Task: estimate the LAK on r2SCAN geometries result for a Zn atom (neighbours O at 1.98, 2.03, 2.05 and 2.09 Å; H at 1.78 Å; nearest metal Zn at 2.85 Å; 1.78 Å from the defect) at interstitial H (charge 0; as H on metal; nearest metals Zn at 1.8 Å, In at 2.2 Å, In at 3.0 Å, Zn at 3.1 Å and Zn at 3.3 Å) in a-InGaZnO4 (low density, 5.53 g/cc) (remark: a learned potential made the glass; the structure isn't a minimum in HSE06; the isotropic part lacks core polarization; this form is never the stable one in HSE06).
Answer: isotropic ⁶⁷Zn hyperfine coupling constant -42.5 MHz, principal value of A(⁶⁷Zn) with the smallest magnitude -33.1 MHz, intermediate-magnitude principal value of the ⁶⁷Zn hyperfine tensor -39.7 MHz and ⁶⁷Zn hyperfine coupling Azz (largest-magnitude principal value) -54.8 MHz